DFT results

[ωB97X-D3(BJ)] gas-phase ligand-exchange TS for MoI4 + BCl3 → MoClI3 + BCl2I, elementary step 1/2, S = 1 spin surface: interatomic distance R(Mo-I) for the bond cleaved during the reaction = 2.61 angstrom, Mayer bond order for the molybdenum–iodine bond that undergoes cleavage in the reaction = 1.01, interatomic distance R(B-Cl) for the bond cleaved during the reaction = 1.84 angstrom, Mayer bond order for the boron–chlorine bond that undergoes cleavage in the reaction = 0.98, d(Mo–Cl) for the bond formed by the reaction = 2.63 angstrom, MBO(Mo–Cl) for the bond formed during the reaction = 0.43
[ωB97X-D3(BJ)] gas-phase ligand-exchange TS for MoH(O)2I + SiH4 → MoH2(O)2 + SiH3I, along the singlet reaction coordinate: d(Mo–I) of the breaking bond = 2.72 angstrom, order of the breaking molybdenum-iodine bond from Mayer analysis = 0.72, d(Si–H) of the breaking bond = 1.71 angstrom, order of the breaking silicon-hydrogen bond from Mayer analysis = 0.38, forming Mo–H bond length = 1.79 angstrom, Mayer bond index for the forming Mo-H bond = 0.52
[ωB97X-D3(BJ)] the gas-phase protolysis MoI4 + HN(CH3)2 → Mo(N(CH3)2)I3 + HI: d(Mo-I) for the reacting bond of reactant 1 = 2.53 angstrom, Mayer bond order in reactant 1 of the Mo–I bond involved in the reaction = 1.28, Mo partial charge in the first reactant (Hirshfeld scheme) = 0.34 e, separation between the H and N atoms of the second reactant's reacting bond = 1.01 angstrom, BO_Mayer(H–N) of the reacting bond in reactant 2 = 0.98